Simulation summary

Al2O3(0001) (α phase, clean surface), surface Al atom (bonded to 5 O; 0.7 Å below the adsorbate-free surface's top heavy atom) beside reacted AlMe3 (split into CH3Al (on O) and 2 × CH3 (on Al)), areal coverage of 0.73 per square nanometer
functional: r2SCAN ΔSCF on r2SCAN+rVV10 geometries
remark: its lab check passed, but had no case like this; other products may be lower
Al 2p3/2 chemical shift referenced to the substrate's own Al 2p3/2 line: 0.00 eV
initial-state term of ΔEB(Al 2p3/2) relative to the substrate line: -0.19 eV
relaxation contribution to the Al 2p3/2 chemical shift with respect to the substrate peak: 0.19 eV

clean AlN(10-10) surface, surface Al atom (bonded to 3 N, and to N of the adsorbate; 0.1 Å below the adsorbate-free surface's top heavy atom) beside intact adsorbed N2, areal coverage of 1.08 per square nanometer
functional: r2SCAN ΔSCF on r2SCAN+rVV10 geometries
remark: its lab check passed, but had no case like this
Al 2p3/2 chemical shift referenced to the substrate's own Al 2p3/2 line: 0.85 eV
initial-state term of ΔEB(Al 2p3/2) relative to the substrate line: 0.61 eV
relaxation contribution to the Al 2p3/2 chemical shift with respect to the substrate peak: 0.24 eV

bare NiAl(110), surface Al atom (bonded to 6 Ni and 3 Al, and to O of the adsorbate; 0.2 Å above the adsorbate-free surface's top heavy atom) beside intact adsorbed MoOCl4, coverage 1.08 per nm²
functional: r2SCAN ΔSCF on r2SCAN+rVV10 geometries
remark: its lab check passed, but had no case like this; may be in another magnetic state; at best metastable, as a reacted form is lower
Al 2p3/2 chemical shift referenced to the substrate's own Al 2p3/2 line: 0.34 eV
initial-state term of ΔEB(Al 2p3/2) relative to the substrate line: 0.34 eV
relaxation contribution to the Al 2p3/2 chemical shift with respect to the substrate peak: 0.00 eV